We ran r²SCAN+SOC on a (101) slab of Ag5 Cu4 (space group I4/mmm) (11.3 Å thick film) and found that its density of electronic states g(E) within roughly 0.2 eV on either side of the Fermi level is 0.291 states/eV per atom.

When the (110) surface of W2Rh3Zn (space group P4/mmm) (3.9 Å film) is calculated with r2SCAN, the density of electronic states g(E) within roughly 0.2 eV on either side of the Fermi level is 1.051 states/eV per atom.

When Ca1 Rh1 Si1 (space group P4/nmm) is calculated with LDA, the density of electronic states g(E) within roughly 0.2 eV on either side of the Fermi level is 0.483 states/eV per atom.

We ran PBEsol on Ag2 Ba3 Sn2 (space group C2/m) and found that its density of electronic states g(E) within roughly 0.2 eV on either side of the Fermi level is 0.609 states/eV per atom, its GH is 13.79 GPa, its Hill-averaged Young's modulus is 36.22 GPa, its νH is 0.313, its longitudinal wave velocity of the polycrystalline aggregate is 2.895 km/s and its polycrystalline shear wave velocity is 1.510 km/s.

When a (110) slab of Au2 Ca1 Cu1 In3 Y2 (space group Amm2) (3.6 Å thick film) is calculated with HSE06, the density of electronic states g(E) within roughly 0.2 eV on either side of the Fermi level is 0.562 states/eV per atom.

When a (100) slab of Nb1 Sc1 Si1 (space group P4/nmm) (9.6 Å thick film) is calculated with HSE06, the density of electronic states g(E) within roughly 0.2 eV on either side of the Fermi level is 0.612 states/eV per atom.

We ran PBEsol on a (101̄0) slab of Ga3 Ge2 Sc3 Zn1 (space group P6̄2m) (5.9 Å thick film) and found that its density of electronic states g(E) within roughly 0.2 eV on either side of the Fermi level is 0.404 states/eV per atom.

When Nb2 Si6 Ti1 (space group C222) is calculated with HSE06, the density of electronic states g(E) within roughly 0.2 eV on either side of the Fermi level is 0.203 states/eV per atom.

We ran HISS on the (110) surface of NbWO4 (space group I41md) (7.3 Å film) and found that its density of electronic states g(E) within roughly 0.2 eV on either side of the Fermi level is 0.146 states/eV per atom.

When a (101̄0) slab of Hf1 In1 Pd1 (space group P6̄2m) (19.7 Å thick film) is calculated with LDA, the density of electronic states g(E) within roughly 0.2 eV on either side of the Fermi level is 0.612 states/eV per atom.

When Mo3 Nb2 Ti1 (space group Cmm2) is calculated with LDA, the density of electronic states g(E) within roughly 0.2 eV on either side of the Fermi level is 1.015 states/eV per atom.

When a (001) slab of Al1 Ga1 Hf1 (space group P4/nmm) (14.0 Å thick film) is calculated with optB88-vdW, the density of electronic states g(E) within roughly 0.2 eV on either side of the Fermi level is 0.583 states/eV per atom.